DFT results

Calculations on YRuRh2C (space group P4/mmm) with DFT (r2SCAN) yield a bulk modulus of 218 GPa.
Calculations on orthorhombic TaV2Rh (space group Ama2) with DFT (r2SCAN) yield an electrons per atom (filled shells, Ta 5d) of 4.1, a band centre from the Fermi level (filled shells, Ta 5d) of -2.54 eV, an electrons per atom (filled shells, V 3d) of 3.9, a band centre from the Fermi level (filled shells, V 3d) of -1.77 eV, an electrons per atom (filled shells, Rh 4d) of 8.1 and a band centre from the Fermi level (filled shells, Rh 4d) of -3.64 eV.
Calculations on tetragonal FePt5Ag2 (space group I4/mmm) with DFT (r2SCAN) yield a net magnetic moment of 0.64 μB per atom.
Calculations on monoclinic C12H20BPSi (space group P2_1) with r²SCAN+rVV10 yield a distance to the next valence band of 0.05 eV.